{"compound": "Ni8CrIn7", "space_group": "No. 65", "system": "middle dopant–dopant configuration", "method": "r2SCAN meta-GGA", "minimum distance between the two chromium atoms [angstrom]": 4.360}